DFT results

CaAgRhH6 in F-43m, Mn_Rh, 1 in 4 by r2SCAN (remark: doubtful: differences from other cells or methods may come from unequal k-meshes, smearings or other settings) -> maximum local spin moment 1.751 μ_B
YbCu2 in I41/amd by PBEsol -> DOS within ~0.4 eV of E_F 0.499 states/eV per atom
Hf2Co6B, (111) film, about 9 Å thick (on the ordered crystal's own axes), with Fe for the outermost Co by r2SCAN -> DOS within ~0.2 eV of E_F 0.648 states/eV per atom, spin polarisation near the Fermi level -68.58 %, maximum local spin moment 2.586 μ_B
Ga2Ti2O7 in P2_1/c, Zn_Ga, 1 in 8 by MACE-MPA-0 (machine-learned potential) -> substitutional energy 1.84 eV
V3N2 in R-3c, neutral N_i, 40-atom cell by vdW-DF-C09 -> DOS within ~0.4 eV of E_F 0.709 states/eV per atom
Ga4N3P in I-42m, neutral V_N (site 1 of 2), 32-atom cell by HSE06 -> theoretical widest gap in the density of states around E_F 1.552 eV, theoretical energy gap between occupied and unoccupied states 0.000 eV
Mn5Si3-type Zr5Si3 in P63/mcm, As substituting for Si, 1 in 12 by r2SCAN+rVV10+SOC -> DOS within ~0.4 eV of E_F 0.499 states/eV per atom
BeCd3Te4 in I-42m by vdW-DF3-opt2 -> theoretical E_g^dir 1.055 eV
La6GeTe5 in C2/m, Br_Te (site 3 of 3), 1 in 15 by PET-OMAD-S (machine-learned potential) -> substitutional energy -0.08 eV
CuAlTe2 in I-42d, Ga substituting for Cu, 1 in 10 by r2SCAN+D3(BJ) -> theoretical widest gap in the density of states around E_F 0.949 eV, theoretical energy gap between occupied and unoccupied states 0.949 eV [measured: undoped CuAlTe2 (I-42d): band gap 2.06 eV]
Y5Pd4In in P4/mmm, (101) surface, 3.4 Å film by rev-vdW-DF2 -> DOS within ~0.2 eV of E_F 1.011 states/eV per atom
Sr5Si2Bi in I4/mcm, neutral V_Bi, 32-atom cell by PBEsol (remark: doubtful: it relaxed to a cell whose proportions differ from the given one's by over 8%) -> DOS within ~0.4 eV of E_F 0.427 states/eV per atom
In3Al2PSb4 in Cm, Si substituting for In (site 2 of 3), 1 in 9 by r2SCAN (remark: doubtful) -> substitutional energy 1.39 eV
Co2Pt2Cu in Imm2 by BLYP -> net magnetization 0.80 Bohr magnetons per atom
Ag4GaSn in C2/m, neutral Sn interstitial, 24-atom cell, from the pure elements by HSE06 (remark: doubtful: it includes the strain energy of another functional's geometry) -> formation enthalpy 1.47 eV
CaPb2Br6 in C2/m by LDA -> lowest zone-centre optic mode frequency (negative when imaginary) 29.37 1/cm
Mn2Ga2Si in P-3m1, (10-10) surface, 10.4 Å film by PBEsol -> surface energy σ 1.95 J m⁻²
ScMn2Ga4 in I4/mmm, (101) surface, 11.9 Å film by r2SCAN -> theoretical electronic band gap 0.00 eV
BeZn2STe2 in P6_3mc by r2SCAN -> enthalpy of formation -0.64 eV/atom
Mg3Cd3S5Se in Pm, Ag_Mg (site 3 of 3), 1 in 6 by MACE-MPA-0 (machine-learned potential) -> substitutional energy 2.90 eV
CaSn2Se3 in C2/m, (010) surface, 12.7 Å film by HISS -> electron affinity χ 4.24 eV
SrLaCu2As2 in P-3m1 by PET-MAD-S 1.6 (machine-learned potential) -> volume 21.9 A^3/atom
YCo2BGe, (100) film, about 7 Å thick (on the ordered crystal's own axes), with Cu for the outermost Co by PBEsol -> mean nearest-neighbour distance 2.166 Å, thickness between the outermost atoms 5.800 Å, substituent–host nearest-neighbor distance in the film 2.083 Å
Fe3Co2Pd in P4/mmm, (110) surface, 3.8 Å film by PBEsol -> DOS within ~0.2 eV of E_F 0.817 states/eV per atom, spin polarisation near the Fermi level -57.52 %, maximum local spin moment 2.981 μ_B
Bi2SeO6 in Ccce, (110) surface, 10.7 Å film by r2SCAN+D3(BJ)-ATM -> electron affinity χ 3.62 eV
Ru3Ir2Cu2Al3 in P-1, neutral Al vacancy (8-fold site), 30-atom cell, from the pure elements by PET-OMat-S (machine-learned potential) -> formation enthalpy 3.91 eV
MgMoO4 in Cmcm, neutral O_i, 36-atom cell, from the pure elements by rSCAN (remark: doubtful: it includes the strain energy of another functional's geometry) -> formation enthalpy 1.32 eV
anti-ReO3 Cu3N, Nb_Cu, 1 in 24 by LDA (remark: doubtful: it includes the strain energy of another functional's geometry) -> substitutional energy 0.88 eV
Ti5Sn, (100) film, about 8 Å thick, with Nb for the outermost Ti by PBEsol -> work function Φ 4.54 eV
CaMgMo2O8 in P2 by MACE-MPA-0 (machine-learned potential) -> ΔH_mix relative to MgMoO4 (P2/c) and CaMoO4 (P2/c) 22.73 meV per atom
KTlCdSnTe4 in I222, (010) surface, 12.6 Å film by MS1 -> theoretical E_g^dir 1.585 eV
BaIrRhP2 in I-4m2, (100) surface, 7.8 Å film by HISS -> DOS within ~0.2 eV of E_F 0.234 states/eV per atom